Simulation summary

compound & symmetry & method & density of electronic states g(E) within roughly 0.2 eV on either side of the Fermi level [states/eV per atom] & Hill shear modulus [GPa] & modulus of elasticity (Hill average) [GPa] & C11 [GPa] & C12 [GPa] & C13 [GPa] \\
\hline
Co₃Ga₂Al₂ & #166 & DFT (PBEsol) & 0.704 & 75.67 & 196.2 & 290.7 & 109.2 & 86.16 \\